Simulation summary

LAK predicts that Sn3Si7 in Cm has a calculated band gap of 0.73 eV. HSE06 hybrid DFT gives TaGaBa2O6 in Fm-3m, no. 225 a calculated smallest direct gap of 5.538 eV. DFT (PBEsol) gives Ga3CuPd4Ce2 in P-4m2, no. 115 (remark: doubtful) a density of states within about 0.2 eV of the Fermi level of 1.607 states/eV per atom. N12 gives C4H12P10S8 in P-1 (at 2 GPa) a calculated smallest direct gap of 0.795 eV. DFT (PBEsol) gives Ag2ScO4 in I41/a, no. 88 (uniaxial [001] strain of -0.75%) a volume of 11.3 Å³/atom. GAM gives ScCd2CuTe4 in I-42m, no. 121 a calculated smallest direct gap of 1.247 eV. DFT (PBEsol) gives a two-dimensional crystal of GeBiSbTe4 (biaxial strain ε∥ = +2.4%) (remark: doubtful) an electron affinity of 5.17 eV. RPA@r2SCAN gives PdZr2Si2 in Immm, no. 71 an energy of formation of -0.93 eV/atom. HSE06 hybrid DFT predicts that Cs2Sr2PAs in P4mm (-0.75% biaxial strain in the (001) plane) has a calculated band gap of 1.79 eV. MACE-MPA-0 (machine-learned potential) gives GaMn5 in Cmmm, no. 65 (under biaxial strain of +1% in the (001) plane, other dimensions fixed) (remark: doubtful: it relaxed to a cell whose proportions differ from the given one's by over 8%) an energy relative to the unstrained cell of 2.598 meV/atom and a mean in-plane stress, positive in tension of 3.418 GPa. GW (G0W0 from r2SCAN) gives oxalonitrile (C2N2) in Pbca, no. 61 (under biaxial strain of +2% in the (001) plane, other dimensions fixed) a calculated band gap of 9.22 eV. rev-vdW-DF2 gives HoSCl in Pmmn, no. 59 a density of 4.917 g/cm³, a mean distance to the nearest neighbour of 2.671 Å, a lattice constant a of 4.015 Å, a lattice constant b of 5.327 Å, a lattice constant c of 7.340 Å and a mean distance from the Cl site to its 2 nearest neighbours of 2.653 Å. HSE06 hybrid DFT predicts that ZnCd2SSe2 in Cmc21, no. 36 has a lattice constant a of 12.60 Å, a lattice constant b of 7.225 Å, a lattice constant c of 6.766 Å, a density of 5.178 g/cm³, a mean distance to the nearest neighbour of 2.462 Å and a shortest distance from Se to its first shell of neighbours of 2.474 Å. optB88-vdW predicts that MoNb in Pm-3m, no. 221 (uniaxial [110] strain of -3%) has a volume of 16.8 Å³/atom. DFT (PBEsol) predicts that Zn2Ir2VTiMg2 in P-4m2, no. 115 has a density of states within about 0.2 eV of the Fermi level of 0.711 states/eV per atom, a shear modulus (Hill average) of 49.12 GPa, a Young's modulus (Hill average) of 133.3 GPa, an elastic constant C11 of 234.6 GPa, an elastic constant C12 of 94.80 GPa and an elastic constant C13 of 137.5 GPa. r2SCAN meta-GGA gives Li2HPS4 in P1 a volume of 18.8 Å³/atom.